Calculated properties

## Cs2OsO2F4 (I4/mmm, tetragonal)
r2SCAN results
2p orbital population per F atom (occupied states): 5.6
occupied F 2p band center relative to the valence band maximum: -4.26 eV

## Ca2Rh4InGa3 (P-4m2, tetragonal)
r2SCAN results
4d orbital population per Rh atom (occupied states): 8.6
occupied Rh 4d band centre relative to EF: -2.22 eV
5s orbital population per In atom (occupied states): 1.1
occupied In 5s band centre relative to EF: -6.09 eV
5p orbital population per In atom (occupied states): 2.0
occupied In 5p band centre relative to EF: -3.29 eV

## Ba2NiRhZn6 (R-3m, rhombohedral)
r2SCAN results
3d orbital population per Zn atom (occupied states): 10
occupied Zn 3d band centre relative to EF: -7.30 eV

## C24H22K2O12P4 (P-1, triclinic)
r²SCAN+rVV10 results
3p orbital population per P atom (occupied states): 1.3
occupied P 3p band center relative to the valence band maximum: -5.99 eV
2p orbital population per O atom (occupied states): 5.0
occupied O 2p band center relative to the valence band maximum: -3.55 eV

## Pt2GaSb (P-6m2, hexagonal)
r2SCAN results
5d orbital population per Pt atom (occupied states): 9.0
occupied Pt 5d band centre relative to EF: -3.92 eV
4s orbital population per Ga atom (occupied states): 1.3
occupied Ga 4s band centre relative to EF: -6.74 eV
4p orbital population per Ga atom (occupied states): 2.0
occupied Ga 4p band centre relative to EF: -3.84 eV

## Ti8MoGa2 (Immm, orthorhombic)
r2SCAN results
4p orbital population per Ga atom (occupied states): 2.8
occupied Ga 4p band centre relative to EF: -2.37 eV

## PuZnPO (R-3m, rhombohedral)
r2SCAN results
6d orbital population per Pu atom (occupied states): 1.6
occupied Pu 6d band center relative to the valence band maximum: -4.90 eV
5f orbital population per Pu atom (occupied states): 5.3
occupied Pu 5f band center relative to the valence band maximum: -0.94 eV
3d orbital population per Zn atom (occupied states): 10
occupied Zn 3d band center relative to the valence band maximum: -7.84 eV

## C10H11BrO (P21)
r²SCAN+rVV10 results
4p orbital population per Br atom (occupied states): 5.1
occupied Br 4p band center relative to the valence band maximum: -1.44 eV

## Y2V4Zn3N3 (C2/c, monoclinic)
r2SCAN results
4d orbital population per Y atom (occupied states): 2.2
occupied Y 4d band centre relative to EF: -2.71 eV
3d orbital population per V atom (occupied states): 3.8
occupied V 3d band centre relative to EF: -2.18 eV
3d orbital population per Zn atom (occupied states): 9.9
occupied Zn 3d band centre relative to EF: -7.15 eV

## Tm2Pd2Pb (P4/mbm, tetragonal)
r2SCAN results
5d orbital population per Tm atom (occupied states): 2.0
occupied Tm 5d band centre relative to EF: -2.65 eV
4d orbital population per Pd atom (occupied states): 9.3
occupied Pd 4d band centre relative to EF: -3.51 eV
6s orbital population per Pb atom (occupied states): 1.5
occupied Pb 6s band centre relative to EF: -8.98 eV

## HfNiGa2 (Cmcm, orthorhombic)
r2SCAN results
5d orbital population per Hf atom (occupied states): 3.1
occupied Hf 5d band centre relative to EF: -2.95 eV
3d orbital population per Ni atom (occupied states): 8.8
occupied Ni 3d band centre relative to EF: -2.63 eV
4s orbital population per Ga atom (occupied states): 1.0
occupied Ga 4s band centre relative to EF: -7.69 eV

## HfNbSi (Pnma, orthorhombic)
r2SCAN results
5d orbital population per Hf atom (occupied states): 3.0
occupied Hf 5d band centre relative to EF: -1.89 eV
4d orbital population per Nb atom (occupied states): 4.4
occupied Nb 4d band centre relative to EF: -1.83 eV
3p orbital population per Si atom (occupied states): 3.0
occupied Si 3p band centre relative to EF: -2.92 eV

## V6CoSn (Pm-3, cubic)
r2SCAN results
5p orbital population per Sn atom (occupied states): 3.2
occupied Sn 5p band centre relative to EF: -3.80 eV

## Bi4CdSe7 (P-3m1)
r²SCAN+rVV10 results
6s orbital population per Bi atom (occupied states): 2.0
occupied Bi 6s band center relative to the valence band maximum: -10.47 eV
6p orbital population per Bi atom (occupied states): 2.3
4d orbital population per Cd atom (occupied states): 10
occupied Cd 4d band center relative to the valence band maximum: -8.44 eV
4p orbital population per Se atom (occupied states): 4.6

## MgPt3Ga3 (R-3)
r2SCAN results
5d orbital population per Pt atom (occupied states): 9.0
occupied Pt 5d band centre relative to EF: -3.64 eV
4s orbital population per Ga atom (occupied states): 1.2
occupied Ga 4s band centre relative to EF: -7.01 eV
4p orbital population per Ga atom (occupied states): 2.2
occupied Ga 4p band centre relative to EF: -4.12 eV

## Na3LaHo2Te6 (C2/m, monoclinic)
r²SCAN+rVV10 results
5d orbital population per La atom (occupied states): 1.9
4f orbital population per La atom (occupied states): 0.2
occupied La 4f band center relative to the valence band maximum: -1.01 eV
5d orbital population per Ho atom (occupied states): 1.8
5s orbital population per Te atom (occupied states): 1.7
occupied Te 5s band center relative to the valence band maximum: -10.11 eV

## BiRhO3 (Pnma, orthorhombic)
r2SCAN results
6s orbital population per Bi atom (occupied states): 1.8
occupied Bi 6s band center relative to the valence band maximum: -9.16 eV
6p orbital population per Bi atom (occupied states): 1.3
occupied Bi 6p band center relative to the valence band maximum: -5.16 eV
4d orbital population per Rh atom (occupied states): 7.4
occupied Rh 4d band center relative to the valence band maximum: -2.72 eV

## Hf2RhIrBi2 (Pm, monoclinic)
r2SCAN results
6s orbital population per Bi atom (occupied states): 1.6
occupied Bi 6s band center relative to the valence band maximum: -11.74 eV
6p orbital population per Bi atom (occupied states): 3.5
occupied Bi 6p band center relative to the valence band maximum: -3.60 eV

## AgBiO2 (P21/m, monoclinic)
r²SCAN+rVV10 results
2p orbital population per O atom (occupied states): 5.0
occupied O 2p band center relative to the valence band maximum: -3.00 eV

## Mo2Ru5GaB2 (P4/mbm, tetragonal)
r2SCAN results
4d orbital population per Mo atom (occupied states): 4.9
occupied Mo 4d band centre relative to EF: -2.98 eV
4d orbital population per Ru atom (occupied states): 7.2
occupied Ru 4d band centre relative to EF: -3.23 eV
4s orbital population per Ga atom (occupied states): 1.0
occupied Ga 4s band centre relative to EF: -7.75 eV

## C4H12FeN10S4 (P-1)
r²SCAN+rVV10 results
3d orbital population per Fe atom (occupied states): 6.7
occupied Fe 3d band center relative to the valence band maximum: -1.04 eV
2p orbital population per C atom (occupied states): 2.0
occupied C 2p band center relative to the valence band maximum: -6.10 eV
2p orbital population per N atom (occupied states): 3.6
occupied N 2p band center relative to the valence band maximum: -6.71 eV

## Bi2O3(SeO4) (P1, triclinic)
r2SCAN results
2p orbital population per O atom (occupied states): 4.8
occupied O 2p band center relative to the valence band maximum: -2.63 eV

## Pu2Ni2Sn (P4/mbm, tetragonal)
r2SCAN results
6d orbital population per Pu atom (occupied states): 2.7
occupied Pu 6d band centre relative to EF: -2.69 eV
5f orbital population per Pu atom (occupied states): 5.3
occupied Pu 5f band centre relative to EF: -1.27 eV
3d orbital population per Ni atom (occupied states): 8.8
occupied Ni 3d band centre relative to EF: -2.06 eV

## FrIn3Br8 (P-3m1)
r²SCAN+rVV10 results
5s orbital population per In atom (occupied states): 1.2
occupied In 5s band center relative to the valence band maximum: -3.74 eV
5p orbital population per In atom (occupied states): 1.2
4p orbital population per Br atom (occupied states): 5.4
occupied Br 4p band center relative to the valence band maximum: -1.65 eV